Crystal; Symmetry; Functional; Result
CsVWO₆; Imma, orthorhombic; r²SCAN; "mass density 6.00 g/cm³; cohesive energy (E_coh) 5.80 eV/atom"
TlCrSe₂; R3m, rhombohedral; HSE; theoretical energy band gap 0.2 eV
ThCl₂F₂; C2/m, monoclinic; r²SCAN+rVV10; V/N 21 Å^3/atom
KMnO₂; Pmmn, orthorhombic; HSE; enthalpy of formation -1.8 eV/atom